We ran harmonic transition-state theory on r²SCAN+rVV10//rev-vdW-DF2 on the reaction Ru(EtCp)2* + H* → Ru(EtCp)* + EtCpH* on Ru(10-15) (EtCpH: 1-ethylcyclopentadiene) (remark: the same calculation in rev-vdW-DF2 missed its lab check on barriers; the saddle is only one stage's, and another may be higher; DFT didn't follow the whole path) and found that its common logarithm of the rate constant of the forward reaction in s⁻¹ per site, at 200 °C and unit coverages is -3.0, its common logarithm of the rate constant of the forward reaction in s⁻¹ per site, at 300 °C and unit coverages is -0.3, its common logarithm of the rate constant of the forward reaction in s⁻¹ per site, at 400 °C and unit coverages is 1.5 and its log₁₀(k_−1/s⁻¹), reverse step, per site with θ = 1 for each reacting adsorbate, T = 300 °C is -15.1.

We ran harmonic transition-state theory on rev-vdW-DF2 on the dissociation of adsorbed Ti(NH2)Br2 into adsorbed Ti(NH)Br2 and H on the N/Ti-terminated TiN(100) surface (remark: this method missed its lab check on barriers) and found that its decadic logarithm of the forward rate coefficient in s⁻¹ at 200 °C is 3.8, its decadic logarithm of the forward rate coefficient in s⁻¹ at 300 °C is 5.3, its decadic logarithm of the forward rate coefficient in s⁻¹ at 400 °C is 6.4 and its log₁₀(k_−1/s⁻¹), reverse step, per site with θ = 1 for each reacting adsorbate, T = 300 °C is 7.5.

When the reaction TiCpCl* → Ti(Cp)* + Cl* on Al-terminated γ-TiAl(110) is calculated with harmonic transition-state theory on r²SCAN+rVV10//rev-vdW-DF2 (remark: the same calculation in rev-vdW-DF2 missed its lab check on barriers; the energy of spin polarization is rev-vdW-DF2's; the slab's lower magnetic state isn't used), the decadic logarithm of the forward rate coefficient in s⁻¹ at 200 °C is 7.2, the decadic logarithm of the forward rate coefficient in s⁻¹ at 300 °C is 8.2, the decadic logarithm of the forward rate coefficient in s⁻¹ at 400 °C is 9.0 and the log₁₀(k_−1/s⁻¹), reverse step, per site with θ = 1 for each reacting adsorbate, T = 300 °C is 10.6.

When the reaction RhH* + H* → Rh* + H2* on Si-terminated MnP-type RhSi(011) (axes b < a < c) is calculated with harmonic transition-state theory on optB88-vdW//rev-vdW-DF2 (remark: the same calculation in rev-vdW-DF2 missed its lab check on barriers; the saddle is only one stage's, and another may be higher; DFT didn't follow the whole path), the common logarithm of the rate constant of the forward reaction in s⁻¹ per site, at 200 °C and unit coverages is 2.5, the common logarithm of the rate constant of the forward reaction in s⁻¹ per site, at 300 °C and unit coverages is 4.5, the common logarithm of the rate constant of the forward reaction in s⁻¹ per site, at 400 °C and unit coverages is 5.9 and the log₁₀(k_−1/s⁻¹), reverse step, per site with θ = 1 for each reacting adsorbate, T = 300 °C is 7.0.

When RhCl(PF3)2* dissociation to Rh(PF3)2* + Cl* on H/Rh(111) with 12.7 H atoms/nm² (1.57 nm² cell) is calculated with harmonic transition-state theory on r²SCAN+rVV10//rev-vdW-DF2 (remark: the same calculation in rev-vdW-DF2 missed its lab check on clean surfaces' barriers; the slab's lower magnetic state isn't used; may be too fast, as any rise to the separated fragments isn't counted), the decadic logarithm of the forward rate coefficient in s⁻¹ at 200 °C is 9.7, the decadic logarithm of the forward rate coefficient in s⁻¹ at 300 °C is 10.2, the decadic logarithm of the forward rate coefficient in s⁻¹ at 400 °C is 10.5 and the base-10 logarithm of the reaction probability per incident gas molecule at 300 °C, if not blocked by the layer is 0.0.

We ran harmonic transition-state theory on RPBE//rev-vdW-DF2 on the reaction Cu(dmap)2* → Cu(CH3N(CH3)CH2CH(CH2)O)(dmap)* + H* on Al-terminated θ-CuAl2(001) precovered with 5.5 CH3 per nm² (1.83 nm² cell, dmap: 1-dimethylamino-2-propoxide) (remark: the surface itself rearranges; the layer rearranges into a higher form than its reference, and a lower one may exist; may be too fast, as any rise to the separated fragments isn't counted) and found that its decadic logarithm of the forward rate coefficient in s⁻¹ at 200 °C is -4.5, its decadic logarithm of the forward rate coefficient in s⁻¹ at 300 °C is -1.5, its decadic logarithm of the forward rate coefficient in s⁻¹ at 400 °C is 0.7 and its base-10 logarithm of the reaction probability per incident gas molecule at 300 °C, if not blocked by the layer is -16.9.

When the reaction EtCpH* → (EtCp)* + H* on Si-terminated NiSi2(111) (EtCpH: 1-ethylcyclopentadiene) is calculated with harmonic transition-state theory on optB88-vdW//rev-vdW-DF2 (remark: the same calculation in rev-vdW-DF2 missed its lab check on barriers), the decadic logarithm of the forward rate coefficient in s⁻¹ at 200 °C is 4.3, the decadic logarithm of the forward rate coefficient in s⁻¹ at 300 °C is 6.0, the decadic logarithm of the forward rate coefficient in s⁻¹ at 400 °C is 7.3, the log₁₀(k_−1/s⁻¹), reverse step, per site with θ = 1 for each reacting adsorbate, T = 300 °C is 5.3 and the log10 of the reactive sticking coefficient at 300 °C is -0.3.

We ran harmonic transition-state theory on optB88-vdW//rev-vdW-DF2 on bond scission in adsorbed SiHF2 yielding SiHF* + F* on the Ni/Si termination of NiSi(010) (Miller indices for b < a < c) (remark: the same calculation in rev-vdW-DF2 missed its lab check on barriers) and found that its decadic logarithm of the forward rate coefficient in s⁻¹ at 200 °C is 10.0, its decadic logarithm of the forward rate coefficient in s⁻¹ at 300 °C is 10.5, its decadic logarithm of the forward rate coefficient in s⁻¹ at 400 °C is 10.7 and its log₁₀(k_−1/s⁻¹), reverse step, per site with θ = 1 for each reacting adsorbate, T = 300 °C is 6.4.

We ran harmonic transition-state theory on rev-vdW-DF2 on the reaction ScCp2Cl* + Al(N(CH3)2)2* → ScCp2* + Al(N(CH3)2)2Cl* on Al/Sc-terminated Al3Sc(111) (remark: this method missed its lab check on barriers) and found that its common logarithm of the rate constant of the forward reaction in s⁻¹ per site, at 200 °C and unit coverages is 6.5, its common logarithm of the rate constant of the forward reaction in s⁻¹ per site, at 300 °C and unit coverages is 7.4, its common logarithm of the rate constant of the forward reaction in s⁻¹ per site, at 400 °C and unit coverages is 8.0 and its log₁₀(k_−1/s⁻¹), reverse step, per site with θ = 1 for each reacting adsorbate, T = 300 °C is 8.6.

When the dissociation of adsorbed AlH2Cl into adsorbed AlH2 and Cl on the Al/Co-terminated CoAl(110) surface is calculated with harmonic transition-state theory on optB88-vdW//rev-vdW-DF2 (remark: the same calculation in rev-vdW-DF2 missed its lab check on barriers), the decadic logarithm of the forward rate coefficient in s⁻¹ at 200 °C is 3.1, the decadic logarithm of the forward rate coefficient in s⁻¹ at 300 °C is 4.7, the decadic logarithm of the forward rate coefficient in s⁻¹ at 400 °C is 5.8, the log₁₀(k_−1/s⁻¹), reverse step, per site with θ = 1 for each reacting adsorbate, T = 300 °C is 9.9 and the log10 of the reactive sticking coefficient at 300 °C is 0.0.

When the reaction Mo((CH3)3CN)2(N(CH3)2)2* → Mo((CH3)3CN)2(CH3NCH2)(N(CH3)2)* + H* on Mo(110) precovered with 3.4 N(CH3)2 per nm² (1.75 nm² cell) is calculated with harmonic transition-state theory on RPBE//rev-vdW-DF2 (remark: the layer rearranges into a higher form than its reference, and a lower one may exist; may be too fast, as any rise to the separated fragments isn't counted; the reactant is unbound in this method, so this means little), the decadic logarithm of the forward rate coefficient in s⁻¹ at 200 °C is -51.0, the decadic logarithm of the forward rate coefficient in s⁻¹ at 300 °C is -41.2 and the decadic logarithm of the forward rate coefficient in s⁻¹ at 400 °C is -34.4.

When the WCl5* + Si* -> WCl4* + SiCl* step on the Si-terminated tetragonal WSi2(112) slab is calculated with harmonic transition-state theory on RPBE//rev-vdW-DF2 (remark: a lower path, on which other bonds change too, may exist; a reactant or product has no intact minimum), the common logarithm of the rate constant of the forward reaction in s⁻¹ per site, at 200 °C and unit coverages is 2.1, the common logarithm of the rate constant of the forward reaction in s⁻¹ per site, at 300 °C and unit coverages is 3.9 and the common logarithm of the rate constant of the forward reaction in s⁻¹ per site, at 400 °C and unit coverages is 5.2.

When the reaction Ta(CH3)3Cl2* + AlH3* → Ta(CH3)3Cl* + AlH3Cl* on the Al-terminated Al3Ta(110) surface is calculated with harmonic transition-state theory on optB88-vdW//rev-vdW-DF2 (remark: the same calculation in rev-vdW-DF2 missed its lab check on barriers; an adsorbed state has a lower form, perhaps behind a barrier; a lower path, on which other bonds change too, may exist), the common logarithm of the rate constant of the forward reaction in s⁻¹ per site, at 200 °C and unit coverages is 1.8, the common logarithm of the rate constant of the forward reaction in s⁻¹ per site, at 300 °C and unit coverages is 3.6 and the common logarithm of the rate constant of the forward reaction in s⁻¹ per site, at 400 °C and unit coverages is 4.8.

We ran harmonic transition-state theory on RPBE//rev-vdW-DF2 on the reaction cyclo[C(CH3)CH2CH2CH2CH]* → cyclo[C(CH3)CH2CH2CHCH]* + H* on Pt(111) and found that its decadic logarithm of the forward rate coefficient in s⁻¹ at 200 °C is 5.5, its decadic logarithm of the forward rate coefficient in s⁻¹ at 300 °C is 6.9, its decadic logarithm of the forward rate coefficient in s⁻¹ at 400 °C is 7.8, its log₁₀(k_−1/s⁻¹), reverse step, per site with θ = 1 for each reacting adsorbate, T = 300 °C is 5.0 and its log10 of the reactive sticking coefficient at 300 °C is -11.8.

When the reaction 2 NH2* → NH3* + NH* on N-terminated ε-TaN(10-11) is calculated with harmonic transition-state theory on r²SCAN+rVV10//rev-vdW-DF2 (remark: the same calculation in rev-vdW-DF2 missed its lab check on barriers), the common logarithm of the rate constant of the forward reaction in s⁻¹ per site, at 200 °C and unit coverages is -0.5, the common logarithm of the rate constant of the forward reaction in s⁻¹ per site, at 300 °C and unit coverages is 1.9, the common logarithm of the rate constant of the forward reaction in s⁻¹ per site, at 400 °C and unit coverages is 3.5 and the log₁₀(k_−1/s⁻¹), reverse step, per site with θ = 1 for each reacting adsorbate, T = 300 °C is 6.3.

We ran harmonic transition-state theory on r²SCAN+rVV10//rev-vdW-DF2 on the reaction AlH(acac)* → Al(acac)* + H* on Al/Ni-terminated NiAl(110) (acac: acetylacetonate) (remark: the same calculation in rev-vdW-DF2 missed its lab check on barriers) and found that its decadic logarithm of the forward rate coefficient in s⁻¹ at 200 °C is 12.2, its decadic logarithm of the forward rate coefficient in s⁻¹ at 300 °C is 12.4, its decadic logarithm of the forward rate coefficient in s⁻¹ at 400 °C is 12.5 and its log₁₀(k_−1/s⁻¹), reverse step, per site with θ = 1 for each reacting adsorbate, T = 300 °C is 11.1.

We ran harmonic transition-state theory on optB88-vdW//rev-vdW-DF2 on MoBr_ads + H_ads -> Mo_ads + HBr_ads on Mo5Si3(110) (Si-terminated) (remark: the same calculation in rev-vdW-DF2 missed its lab check on barriers; the saddle is mainly another motion than the bond's breaking) and found that its common logarithm of the rate constant of the forward reaction in s⁻¹ per site, at 200 °C and unit coverages is -12.5, its common logarithm of the rate constant of the forward reaction in s⁻¹ per site, at 300 °C and unit coverages is -7.8, its common logarithm of the rate constant of the forward reaction in s⁻¹ per site, at 400 °C and unit coverages is -4.4 and its log₁₀(k_−1/s⁻¹), reverse step, per site with θ = 1 for each reacting adsorbate, T = 300 °C is 12.5.

When the elementary step SiBr2Cl2* + * → SiBr2Cl* + Cl* on TaSi2(10-12) with Si termination is calculated with harmonic transition-state theory on rev-vdW-DF2 (remark: this method missed its lab check on barriers), the decadic logarithm of the forward rate coefficient in s⁻¹ at 200 °C is 6.3, the decadic logarithm of the forward rate coefficient in s⁻¹ at 300 °C is 7.3, the decadic logarithm of the forward rate coefficient in s⁻¹ at 400 °C is 8.1, the log₁₀(k_−1/s⁻¹), reverse step, per site with θ = 1 for each reacting adsorbate, T = 300 °C is -3.4 and the log10 of the reactive sticking coefficient at 300 °C is -5.9.

We ran harmonic transition-state theory on optB88-vdW//rev-vdW-DF2 on the reaction COH* → CO* + H* on Si-terminated Mo3Si(110) (remark: the same calculation in rev-vdW-DF2 missed its lab check on barriers) and found that its decadic logarithm of the forward rate coefficient in s⁻¹ at 200 °C is 10.1, its decadic logarithm of the forward rate coefficient in s⁻¹ at 300 °C is 10.6, its decadic logarithm of the forward rate coefficient in s⁻¹ at 400 °C is 10.9 and its log₁₀(k_−1/s⁻¹), reverse step, per site with θ = 1 for each reacting adsorbate, T = 300 °C is 0.0.

We ran harmonic transition-state theory on rev-vdW-DF2 on SiI2 transfer from adsorbed cyclo[CH(SiI2)CHCHCHCH] to the Si-terminated C49-TiSi2(021) surface (axes a < c < b) to leave adsorbed Cp (remark: this method missed its lab check on barriers) and found that its decadic logarithm of the forward rate coefficient in s⁻¹ at 200 °C is 1.4, its decadic logarithm of the forward rate coefficient in s⁻¹ at 300 °C is 3.8 and its decadic logarithm of the forward rate coefficient in s⁻¹ at 400 °C is 5.6.

We ran harmonic transition-state theory on rev-vdW-DF2 on CH2C* dissociation to CHC* + H* on I/Ir(111) with 3.9 I atoms/nm² (1.03 nm² cell) (remark: this method missed its lab check on clean surfaces' barriers) and found that its decadic logarithm of the forward rate coefficient in s⁻¹ at 200 °C is -1.1, its decadic logarithm of the forward rate coefficient in s⁻¹ at 300 °C is 1.5, its decadic logarithm of the forward rate coefficient in s⁻¹ at 400 °C is 3.3 and its log₁₀(k_−1/s⁻¹), reverse step, per site with θ = 1 for each reacting adsorbate, T = 300 °C is 7.5.

When the dissociation of adsorbed Cp into adsorbed cyclo[CCHCHCHCH] and an adsorbed H atom on the Al-terminated RuAl(100) surface is calculated with harmonic transition-state theory on rev-vdW-DF2 (remark: this method missed its lab check on barriers), the decadic logarithm of the forward rate coefficient in s⁻¹ at 200 °C is -3.7, the decadic logarithm of the forward rate coefficient in s⁻¹ at 300 °C is -0.9, the decadic logarithm of the forward rate coefficient in s⁻¹ at 400 °C is 1.0 and the log₁₀(k_−1/s⁻¹), reverse step, per site with θ = 1 for each reacting adsorbate, T = 300 °C is 2.1.

We ran harmonic transition-state theory on optB88-vdW//rev-vdW-DF2 on the reaction Al(C2H5)2(Cp)* → Al(C2H5)2* + (Cp)* on Al/Rh-terminated RhAl(110) (remark: the same calculation in rev-vdW-DF2 missed its lab check on barriers) and found that its decadic logarithm of the forward rate coefficient in s⁻¹ at 200 °C is 8.5, its decadic logarithm of the forward rate coefficient in s⁻¹ at 300 °C is 9.6, its decadic logarithm of the forward rate coefficient in s⁻¹ at 400 °C is 10.3, its log₁₀(k_−1/s⁻¹), reverse step, per site with θ = 1 for each reacting adsorbate, T = 300 °C is 8.0 and its log10 of the reactive sticking coefficient at 300 °C is 0.0.

We ran harmonic transition-state theory on RPBE//rev-vdW-DF2 on the elementary step W(C2H5)* + * → W* + C2H5* on W(110) and found that its decadic logarithm of the forward rate coefficient in s⁻¹ at 200 °C is 8.1, its decadic logarithm of the forward rate coefficient in s⁻¹ at 300 °C is 8.9, its decadic logarithm of the forward rate coefficient in s⁻¹ at 400 °C is 9.5 and its log₁₀(k_−1/s⁻¹), reverse step, per site with θ = 1 for each reacting adsorbate, T = 300 °C is 8.1.